HSE06 predicts that C on Si's site next to N on C's site in 4H-SiC [P63mc] (4H polytype, charge 0, spin 1/2, on the hexagonal site of C and the quasi-cubic site of Si, about Cs symmetry, nucleus: Si with 4 C at 1.87 to 1.90 Å, 2.66 Å from the atom with the most spin, mean of 2 alike) has a N↑ − N↓ in the atom's Voronoi cell of 0.036 electrons, a s-orbital spin population in the atom's PAW sphere of 0.007 electrons, a PAW-sphere p spin population of the atom of 0.008 electrons and a Nd↑ − Nd↓ in the atom's PAW sphere of 0.007 electrons. r2SCAN on HSE06 geometries gives Ti on Hf's site in HfO2 [Pca21] (charge -2, spin 1, about C1 symmetry, nucleus: Hf with 7 O at 2.06 to 2.23 Å, 3.38 Å from the atom with the most spin) (remark: the electron may be partly the host's own) a N↑ − N↓ in the atom's Voronoi cell of 0.016 electrons.